the gas-phase ligand exchange Ir(Me-amd)(CO)2 + BH3 → IrH(CO)2 + BH2N(C(CH3)(NCH3))(CH3), Me-amd: N,N'-dimethylacetamidinate / ωB97X-D3(BJ) / relative entropy ΔS of the singlet TS in step 1 of 2 at 298 K and 1 bar (separated reactants as zero): -186.2 J/(mol K) / ZPE correction to the TS enthalpy relative to the isolated reactants (singlet surface, step 1 of 2): 17.7 kJ/mol
tetragonal P42/nmc Hf₀.₅Zr₀.₅O₂ with Sc substituting 6.25% of the cation sites and charge-compensating vacancies on 1.56% of the O sites, epitaxially strained to the (001) plane of the polar phase at -1% biaxial strain, in its own lowest-energy orientation, single Hf₁₅Zr₁₅Sc₂O₆₃ SQS / DFT-r2SCAN (remark: not checked against measurements) / ε∞ (mean): 4.88
BN in F4̄3m, antimony on a boron site at a coherent twin boundary (CTB) on (111), rotational twin, charge state 0 / DFT-r2SCAN (remark: not checked against measurements) / E_seg at the site nearest the fault plane, negative for binding: -0.054 eV / E_seg at the most stable site near the fault, negative for binding: -0.417 eV / Δγ per 1% of sites (dilute random solution estimate): -1.8 mJ/m²
amorphous In-Ga-Zn oxide (In:Ga:Zn = 1:1:2), Zn atom (bonded to 4 O at 1.94 to 2.08 Å), defect-free, quenched sample 2 / HSE06 on r²SCAN geometries (remark: such values missed their lab check; a learned potential made the glass) / ⁶⁷Zn quadrupole coupling constant (C_Q): 24.3 MHz
amorphous In-Zn oxide (In:Zn = 1:3), Zn atom (neighbours O at 1.94, 1.94, 2.00 and 2.14 Å; nearest metal Zn at 2.90 Å; 3.81 Å from the defect) at interstitial H (charge +1; as a hydroxyl; nearest metals Zn at 2.3 Å, Zn at 2.4 Å, Zn at 2.4 Å, Zn at 2.6 Å and Zn at 2.6 Å) / HSE06 on r²SCAN geometries (remark: such values missed their lab check; a learned potential made the glass) / ⁶⁷Zn quadrupole coupling constant (C_Q): 38.5 MHz / quadrupolar asymmetry: 0.46
α-quartz SiO₂, (C_Si–P_Si) defect complex, charge +1, C1 symmetry, local vibrational mode: the 2nd highest of 4 / DFT-r2SCAN (remark: its lab check passed, but had no case like this) / ¹²C→¹³C isotope shift of the harmonic frequency for the defect's C atom: -38.5 1/cm
In₂O₃ with an amorphous structure, O atom (neighbours In at 2.09 Å (which has 4 O), In at 2.12 Å (5 O), In at 2.20 Å (7 O), In at 2.54 Å (5 O); 2.68 Å from the defect) at interstitial H (charge -1; as H on metal; nearest metals In at 1.9 Å, In at 1.9 Å, In at 2.7 Å, In at 2.7 Å and In at 3.4 Å) / r²SCAN ΔSCF (remark: not checked against measurements; a learned potential made the glass; usually not the lowest form at this charge; includes a lasting rearrangement of the glass; without the cell's charged background, about 0.2 eV higher per unit of positive charge) / O 1s binding energy relative to the average for oxygen in the defect-free film: -0.03 eV
reaction Al(N(CH3)2)3* + TiCpCl3* → Al(N(CH3)2)3Cl* + TiCpCl2* on Al-terminated γ-TiAl(110) / r²SCAN+rVV10//rev-vdW-DF2 (remark: this method puts whole depositions too far uphill; the energy of spin polarization is rev-vdW-DF2's; the slab's lower magnetic state isn't used) / reaction energy for separately adsorbed reactants and products: -1.06 eV